Relaxed structures from a DFT study of Ag substituting for Al at the Σ3 (111)[1-10] symmetric tilt grain boundary in CsCl-type RhAl

They can include metastable forms and reference structures, such as a clean host or a free molecule. Learned potentials proposed many of the starting structures, and made any amorphous part.

A periodic cell (1 Ag, 63 Al and 64 Rh atoms), relaxed in r2SCAN:
128
Lattice="11.9142 0 0 0 11.9142 0 0 0 11.9142" pbc="T T T"
Rh 5.966 0.001 0.001
Rh 8.924 0.001 0.001
Rh 5.967 2.977 0.001
Rh 8.924 2.977 0.001
Rh 0 5.967 0.001
Rh 2.977 5.967 0.002
Rh 5.958 5.959 0.001
Rh 8.932 5.959 0.001
Rh 0 8.926 0.001
Rh 2.977 8.925 0.001
Rh 5.958 8.933 0.001
Rh 8.932 8.933 0
Ag 1.488 1.489 1.49
Al 4.437 1.489 1.49
Al 7.445 1.489 1.49
Al 10.454 1.489 1.49
Al 1.488 4.439 1.49
Al 4.47 4.472 1.49
Al 7.445 4.466 1.49
Al 10.421 4.472 1.49
Al 1.488 7.446 1.49
Al 4.465 7.446 1.49
Al 7.445 7.446 1.49
Al 10.426 7.446 1.49
Al 4.47 10.42 1.49
Al 7.445 10.426 1.49
Al 10.42 10.421 1.49
Al 1.488 10.454 1.49
Rh 5.966 0.001 2.978
Rh 8.924 0.001 2.978
Rh 3.031 3.029 3.032
Rh 5.967 2.977 2.978
Rh 8.924 2.977 2.978
Rh 11.861 3.03 3.032
Rh 0 5.967 2.978
Rh 2.977 5.967 2.978
Rh 5.958 5.959 2.979
Rh 8.932 5.959 2.979
Rh 0 8.925 2.978
Rh 2.977 8.925 2.978
Rh 5.958 8.933 2.979
Rh 8.932 8.933 2.979
Rh 3.03 11.862 3.031
Rh 11.86 11.863 3.032
Al 1.488 1.489 4.439
Al 4.471 1.489 4.472
Al 7.445 1.489 4.467
Al 10.42 1.489 4.473
Al 1.488 4.471 4.472
Al 4.472 4.473 4.474
Al 7.445 4.466 4.466
Al 10.419 4.473 4.474
Al 1.488 7.446 4.466
Al 4.464 7.446 4.466
Al 7.445 7.446 4.469
Al 10.426 7.446 4.466
Al 1.488 10.42 4.472
Al 4.472 10.419 4.474
Al 7.445 10.426 4.466
Al 10.419 10.419 4.474
Rh 0 0.001 5.968
Rh 2.977 0.001 5.968
Rh 5.958 0 5.96
Rh 8.932 0 5.96
Rh 0 2.978 5.968
Rh 2.977 2.977 5.968
Rh 5.958 2.978 5.96
Rh 8.932 2.978 5.96
Rh -0.001 5.959 5.96
Rh 2.977 5.959 5.96
Rh 5.956 5.957 5.958
Rh 8.934 5.957 5.958
Rh -0.001 8.933 5.96
Rh 2.978 8.933 5.96
Rh 5.956 8.935 5.958
Rh 8.934 8.935 5.958
Al 1.488 1.489 7.447
Al 4.465 1.489 7.447
Al 7.445 1.489 7.447
Al 10.426 1.489 7.447
Al 1.488 4.466 7.447
Al 4.464 4.466 7.447
Al 7.445 4.469 7.447
Al 10.426 4.466 7.447
Al 1.488 7.446 7.447
Al 4.467 7.446 7.447
Al 7.445 7.446 7.447
Al 10.424 7.446 7.447
Al 1.488 10.426 7.447
Al 4.464 10.426 7.447
Al 7.445 10.423 7.447
Al 10.426 10.426 7.447
Rh 0 0.001 8.925
Rh 2.977 0 8.925
Rh 5.958 0 8.934
Rh 8.932 0 8.934
Rh 0 2.977 8.926
Rh 2.976 2.977 8.925
Rh 5.958 2.978 8.934
Rh 8.932 2.978 8.934
Rh -0.001 5.959 8.934
Rh 2.977 5.959 8.934
Rh 5.956 5.957 8.936
Rh 8.934 5.957 8.936
Rh -0.001 8.933 8.934
Rh 2.977 8.933 8.934
Rh 5.956 8.935 8.936
Rh 8.934 8.935 8.936
Al 4.471 1.489 10.421
Al 7.445 1.489 10.427
Al 10.42 1.489 10.421
Al 1.488 4.472 10.422
Al 4.472 4.473 10.42
Al 7.445 4.466 10.428
Al 10.419 4.473 10.42
Al 1.488 7.446 10.427
Al 4.464 7.446 10.428
Al 7.445 7.446 10.425
Al 10.426 7.446 10.428
Al 1.488 10.421 10.422
Al 4.472 10.419 10.42
Al 7.445 10.426 10.428
Al 10.419 10.419 10.42
Al 1.488 1.489 10.455
Rh 3.03 3.03 11.862
Rh 11.861 3.03 11.863
Rh 3.03 11.863 11.862
Rh 11.859 11.863 11.861

A periodic cell (1 Ag, 55 Al and 56 Rh atoms), relaxed in r2SCAN with the first 20 atoms held:
112
Lattice="8.4246 0 0 4.2123 7.2959 0 0 0 24.8671" pbc="T T T"
Rh 2.106 1.216 0
Rh 6.318 1.216 0
Rh 4.212 4.864 0
Rh 8.425 4.864 0
Al 0 0 1.223
Al 4.212 0 1.223
Al 2.106 3.648 1.223
Al 6.318 3.648 1.223
Rh 4.212 2.432 1.934
Rh 8.425 2.432 1.934
Rh 6.318 6.08 1.934
Rh 10.531 6.08 1.934
Rh 4.212 2.432 22.933
Rh 8.425 2.432 22.933
Rh 6.318 6.08 22.933
Rh 10.531 6.08 22.933
Al 0 0 23.644
Al 4.212 0 23.644
Al 2.106 3.648 23.644
Al 6.318 3.648 23.644
Al 2.106 1.216 2.711
Al 6.318 1.216 2.711
Al 4.212 4.864 2.711
Al 8.424 4.864 2.71
Rh -0.001 0 3.674
Rh 4.212 0.001 3.672
Rh 2.106 3.647 3.672
Rh 6.317 3.647 3.672
Al 4.212 2.432 4.476
Al 8.424 2.432 4.479
Al 6.317 6.08 4.479
Al 10.53 6.08 4.479
Rh 2.106 1.216 5.35
Rh 4.211 4.862 5.35
Rh 8.424 4.863 5.344
Rh 6.316 1.216 5.35
Al 6.319 3.648 6.213
Al 10.527 3.648 6.213
Al 4.211 7.295 6.216
Al 8.423 7.292 6.212
Rh 4.211 2.43 7.059
Rh 8.423 2.437 7.058
Rh 6.323 6.075 7.058
Rh 10.524 6.075 7.058
Al 2.104 1.213 7.945
Al 6.317 1.213 7.946
Al 4.211 4.862 7.946
Al 8.423 4.861 7.949
Rh 6.33 3.653 8.737
Rh 10.515 3.653 8.737
Rh 4.211 7.294 8.698
Rh 8.423 7.278 8.737
Al 4.211 2.429 9.699
Al 8.423 2.401 9.747
Al 6.293 6.091 9.747
Al 10.553 6.091 9.747
Rh 2.165 1.248 10.455
Rh 6.256 1.248 10.456
Rh 4.211 4.792 10.455
Rh 8.423 4.861 10.49
Al 6.319 3.647 11.213
Al 10.526 3.647 11.212
Al 8.422 7.29 11.212
Ag 12.635 7.294 11.374
Rh 4.209 2.435 12.465
Rh 8.422 2.589 12.499
Rh 6.453 6.002 12.5
Rh 10.39 6.003 12.5
Al 6.316 3.645 13.661
Al 10.526 3.645 13.661
Al 4.209 7.29 13.672
Al 8.421 7.291 13.661
Rh 2.1 1.21 14.377
Rh 6.318 1.211 14.377
Rh 4.209 4.864 14.378
Rh 8.421 4.861 14.413
Al 4.209 2.428 15.146
Al 8.421 2.431 15.154
Al 6.318 6.074 15.154
Al 10.525 6.074 15.154
Rh 2.104 3.644 16.127
Rh 6.315 3.644 16.127
Rh 8.422 7.294 16.127
Rh 12.634 7.293 16.123
Al 2.105 1.214 16.917
Al 6.314 1.214 16.917
Al 4.21 4.859 16.917
Al 8.422 4.861 16.93
Rh 4.21 2.429 17.802
Rh 8.422 2.426 17.804
Rh 6.313 6.079 17.804
Rh 10.531 6.079 17.804
Al 2.105 3.646 18.656
Al 6.316 3.646 18.656
Al 8.423 7.295 18.656
Al 12.635 7.294 18.657
Rh 2.105 1.215 19.514
Rh 6.316 1.215 19.514
Rh 4.211 4.862 19.514
Rh 8.423 4.863 19.515
Al 4.211 2.431 20.39
Al 8.423 2.431 20.391
Al 6.317 6.08 20.391
Al 10.53 6.08 20.391
Rh -0.001 0 21.193
Rh 4.212 0 21.193
Rh 6.318 3.648 21.193
Rh 10.53 3.648 21.193
Al 2.106 1.216 22.158
Al 6.318 1.216 22.159
Al 4.212 4.864 22.159
Al 8.424 4.864 22.16

A periodic cell (1 Ag, 55 Al and 56 Rh atoms), relaxed in r2SCAN with the first 20 atoms held:
112
Lattice="8.4246 0 0 4.2123 7.2959 0 0 0 24.8671" pbc="T T T"
Rh 2.106 1.216 0
Rh 6.318 1.216 0
Rh 4.212 4.864 0
Rh 8.425 4.864 0
Al 0 0 1.223
Al 4.212 0 1.223
Al 2.106 3.648 1.223
Al 6.318 3.648 1.223
Rh 4.212 2.432 1.934
Rh 8.425 2.432 1.934
Rh 6.318 6.08 1.934
Rh 10.531 6.08 1.934
Rh 4.212 2.432 22.933
Rh 8.425 2.432 22.933
Rh 6.318 6.08 22.933
Rh 10.531 6.08 22.933
Al 0 0 23.644
Al 4.212 0 23.644
Al 2.106 3.648 23.644
Al 6.318 3.648 23.644
Al 2.106 1.216 2.716
Al 6.318 1.216 2.716
Al 4.212 4.864 2.716
Al 8.424 4.864 2.712
Rh 0 -0.001 3.671
Rh 2.106 3.648 3.673
Rh 6.319 3.648 3.673
Rh 8.425 7.294 3.673
Al 4.213 2.431 4.483
Al 8.425 2.429 4.48
Al 6.317 6.08 4.48
Al 10.532 6.08 4.481
Rh 2.102 1.212 5.351
Rh 6.323 1.212 5.351
Rh 4.213 4.868 5.351
Rh 8.425 4.863 5.351
Al 2.106 3.646 6.214
Al 6.32 3.646 6.214
Al 4.213 7.294 6.219
Al 8.425 7.293 6.214
Rh 4.213 2.429 7.019
Rh 8.425 2.417 7.058
Rh 6.309 6.082 7.058
Rh 10.541 6.082 7.059
Al 2.122 1.22 7.984
Al 6.304 1.22 7.984
Al 4.213 4.842 7.985
Al 8.425 4.86 7.952
Rh 6.382 3.679 8.735
Rh 10.468 3.679 8.735
Rh 8.425 7.22 8.735
Rh 4.213 7.291 8.743
Al 8.425 2.433 9.723
Al 6.324 6.072 9.724
Al 10.526 6.072 9.724
Ag 4.213 2.428 9.765
Rh 2.025 1.165 10.563
Rh 6.4 1.165 10.563
Rh 8.425 4.859 10.564
Rh 4.213 4.953 10.565
Al 4.213 0.027 11.197
Al 2.133 3.628 11.197
Al 6.292 3.627 11.197
Al 4.213 7.292 11.227
Rh 8.424 2.445 12.471
Rh 6.33 6.072 12.472
Rh 10.519 6.073 12.472
Rh 4.212 2.431 12.559
Al 2.103 3.643 13.652
Al 6.321 3.643 13.651
Al 4.212 7.289 13.669
Al 8.424 7.286 13.651
Rh 2.1 1.207 14.38
Rh 6.324 1.207 14.38
Rh 4.212 4.864 14.38
Rh 8.424 4.858 14.374
Al 8.424 2.427 15.15
Al 6.319 6.074 15.15
Al 10.53 6.074 15.15
Al 4.212 2.426 15.156
Rh 2.104 3.644 16.116
Rh 6.32 3.644 16.116
Rh 4.212 7.291 16.123
Rh 8.424 7.289 16.116
Al 2.106 1.212 16.917
Al 6.318 1.212 16.917
Al 4.212 4.859 16.917
Al 8.424 4.859 16.918
Rh 4.212 2.428 17.797
Rh 8.424 2.428 17.799
Rh 6.318 6.076 17.799
Rh 10.53 6.076 17.799
Al 2.106 3.645 18.653
Al 6.319 3.645 18.653
Al 4.212 7.293 18.655
Al 8.424 7.293 18.653
Rh 2.107 1.214 19.511
Rh 6.318 1.214 19.511
Rh 4.212 4.862 19.511
Rh 8.425 4.862 19.511
Al 4.212 2.431 20.39
Al 8.425 2.431 20.39
Al 6.319 6.079 20.39
Al 10.531 6.079 20.39
Rh 0 -0.001 21.191
Rh 2.106 3.647 21.191
Rh 6.318 3.647 21.191
Rh 8.424 7.295 21.191
Al 2.106 1.216 22.159
Al 6.319 1.216 22.159
Al 4.212 4.864 22.158
Al 8.425 4.864 22.159

A slab (1 Ag, 55 Al and 56 Rh atoms), relaxed in r2SCAN with the first 20 atoms held:
112
Lattice="8.4246 0 0 4.2123 7.2959 0 0 0 36.31" pbc="T T F"
Rh 4.208 2.438 16.63
Rh 8.42 2.438 16.63
Rh 6.314 6.086 16.63
Rh 10.526 6.086 16.63
Al 4.208 0.006 17.323
Al 8.421 0.006 17.323
Al 6.314 3.654 17.323
Al 10.527 3.654 17.323
Rh 2.102 1.222 18.542
Rh 6.314 1.222 18.542
Rh 4.208 4.87 18.542
Rh 8.42 4.87 18.542
Al 4.208 0.006 19.759
Al 8.421 0.006 19.759
Al 6.314 3.654 19.759
Al 10.527 3.654 19.759
Rh 4.208 2.438 20.448
Rh 8.42 2.438 20.448
Rh 6.314 6.086 20.448
Rh 10.526 6.086 20.448
Rh 4.207 2.437 6.5
Rh 8.419 2.437 6.5
Rh 6.313 6.085 6.5
Rh 10.526 6.085 6.5
Al 4.207 0.006 7.133
Al 8.419 0.006 7.133
Al 6.313 3.654 7.133
Al 10.526 3.654 7.133
Rh 2.101 1.222 8.091
Rh 6.313 1.222 8.091
Rh 4.207 4.87 8.091
Rh 8.419 4.87 8.091
Al 4.207 2.438 8.887
Al 8.42 2.438 8.887
Al 6.313 6.086 8.887
Al 10.526 6.086 8.887
Rh 4.207 0.005 9.799
Rh 8.42 0.005 9.799
Rh 6.313 3.653 9.799
Rh 10.526 3.653 9.799
Al 2.101 1.221 10.591
Al 6.313 1.221 10.591
Al 4.207 4.869 10.591
Al 8.42 4.869 10.591
Rh 4.207 2.438 11.499
Rh 8.42 2.437 11.499
Rh 6.313 6.085 11.499
Rh 10.526 6.085 11.499
Al 4.207 0.005 12.319
Al 8.42 0.005 12.319
Al 6.314 3.653 12.319
Al 10.526 3.653 12.319
Rh 2.101 1.222 13.198
Rh 6.314 1.222 13.198
Rh 4.207 4.869 13.198
Rh 8.42 4.87 13.198
Al 4.208 2.437 14.073
Al 8.42 2.437 14.073
Al 6.314 6.085 14.073
Al 10.526 6.085 14.073
Rh 4.208 0.005 14.877
Rh 8.42 0.005 14.877
Rh 6.314 3.653 14.877
Rh 10.526 3.653 14.877
Al 2.102 1.222 15.833
Al 6.314 1.222 15.833
Al 4.208 4.87 15.833
Al 8.42 4.869 15.834
Al 2.1 1.221 21.246
Al 6.315 1.221 21.246
Al 4.208 4.871 21.246
Al 8.42 4.87 21.248
Rh 4.208 0.006 22.2
Rh 8.42 0.005 22.206
Rh 6.313 3.652 22.2
Rh 10.527 3.652 22.2
Al 4.208 2.436 23.012
Al 8.42 2.435 23.013
Al 6.312 6.085 23.012
Al 10.528 6.085 23.012
Rh 2.098 1.219 23.877
Rh 6.317 1.219 23.877
Rh 4.208 4.872 23.876
Rh 8.42 4.869 23.876
Al 4.208 0.004 24.747
Al 6.314 3.652 24.747
Al 10.526 3.652 24.747
Al 8.42 0.004 24.787
Rh 4.208 2.437 25.586
Rh 8.42 2.443 25.59
Rh 6.319 6.081 25.59
Rh 10.521 6.081 25.59
Al 2.1 1.219 26.469
Al 6.315 1.219 26.469
Al 4.208 4.87 26.47
Al 8.42 4.868 26.48
Rh 8.42 0.005 27.289
Rh 6.324 3.659 27.254
Rh 10.516 3.659 27.254
Rh 8.42 7.289 27.252
Al 4.208 2.436 28.28
Al 8.42 2.41 28.292
Al 6.29 6.097 28.29
Al 10.55 6.097 28.291
Rh 2.147 1.248 28.941
Rh 6.268 1.248 28.941
Rh 4.208 4.814 28.943
Rh 8.42 4.87 28.982
Al 6.323 3.656 29.785
Al 10.517 3.656 29.785
Al 8.42 7.292 29.783
Ag 8.42 0.004 30.166

A slab (56 Al and 56 Rh atoms), relaxed in r2SCAN with the first 20 atoms held:
112
Lattice="8.4246 0 0 4.2123 7.2959 0 0 0 36.31" pbc="T T F"
Rh 4.208 2.438 16.63
Rh 8.42 2.438 16.63
Rh 6.314 6.086 16.63
Rh 10.526 6.086 16.63
Al 4.208 0.006 17.323
Al 8.421 0.006 17.323
Al 6.314 3.654 17.323
Al 10.527 3.654 17.323
Rh 2.102 1.222 18.542
Rh 6.314 1.222 18.542
Rh 4.208 4.87 18.542
Rh 8.42 4.87 18.542
Al 4.208 0.006 19.759
Al 8.421 0.006 19.759
Al 6.314 3.654 19.759
Al 10.527 3.654 19.759
Rh 4.208 2.438 20.448
Rh 8.42 2.438 20.448
Rh 6.314 6.086 20.448
Rh 10.526 6.086 20.448
Rh 4.21 2.438 6.501
Rh 8.422 2.438 6.501
Rh 6.316 6.086 6.501
Rh 10.528 6.086 6.501
Al 4.21 0.007 7.134
Al 8.422 0.007 7.134
Al 6.316 3.655 7.134
Al 10.528 3.655 7.134
Rh 2.104 1.222 8.092
Rh 6.316 1.222 8.092
Rh 4.21 4.87 8.092
Rh 8.422 4.87 8.092
Al 4.21 2.439 8.888
Al 8.422 2.439 8.888
Al 6.316 6.087 8.888
Al 10.528 6.087 8.888
Rh 4.209 0.006 9.799
Rh 8.422 0.006 9.799
Rh 6.316 3.654 9.799
Rh 10.528 3.654 9.799
Al 2.103 1.222 10.591
Al 6.316 1.222 10.591
Al 4.209 4.87 10.591
Al 8.422 4.87 10.591
Rh 4.209 2.438 11.499
Rh 8.421 2.438 11.499
Rh 6.315 6.086 11.499
Rh 10.528 6.086 11.499
Al 4.209 0.005 12.32
Al 8.421 0.005 12.32
Al 6.315 3.653 12.32
Al 10.527 3.653 12.32
Rh 2.103 1.222 13.198
Rh 6.315 1.222 13.198
Rh 4.209 4.87 13.198
Rh 8.421 4.87 13.198
Al 4.209 2.437 14.073
Al 8.421 2.437 14.073
Al 6.315 6.085 14.073
Al 10.527 6.085 14.073
Rh 4.208 0.005 14.877
Rh 8.421 0.005 14.877
Rh 6.315 3.653 14.877
Rh 10.527 3.653 14.877
Al 2.102 1.222 15.833
Al 6.314 1.222 15.833
Al 4.208 4.87 15.833
Al 8.42 4.87 15.833
Al 2.102 1.222 21.247
Al 6.314 1.222 21.247
Al 4.208 4.87 21.247
Al 8.42 4.869 21.247
Rh 4.208 0.005 22.201
Rh 8.42 0.005 22.201
Rh 6.314 3.653 22.201
Rh 10.526 3.653 22.201
Al 4.208 2.437 23.013
Al 8.42 2.437 23.013
Al 6.314 6.085 23.013
Al 10.526 6.085 23.013
Rh 2.101 1.221 23.877
Rh 6.313 1.221 23.877
Rh 4.207 4.869 23.877
Rh 8.42 4.869 23.877
Al 4.207 0.005 24.753
Al 8.42 0.005 24.753
Al 6.314 3.653 24.753
Al 10.526 3.653 24.753
Rh 4.207 2.437 25.588
Rh 8.42 2.437 25.587
Rh 6.314 6.084 25.587
Rh 10.526 6.084 25.587
Al 2.101 1.221 26.475
Al 6.313 1.221 26.475
Al 4.207 4.869 26.475
Al 8.42 4.869 26.475
Rh 4.207 0.005 27.259
Rh 8.419 0.005 27.259
Rh 6.314 3.654 27.259
Rh 10.525 3.654 27.259
Al 4.207 2.437 28.316
Al 8.42 2.438 28.316
Al 6.314 6.085 28.316
Al 10.525 6.085 28.316
Rh 2.101 1.222 28.959
Rh 6.314 1.222 28.959
Rh 4.207 4.87 28.959
Rh 8.42 4.87 28.96
Al 4.207 0.004 29.817
Al 8.42 0.005 29.817
Al 6.314 3.653 29.817
Al 10.525 3.653 29.817
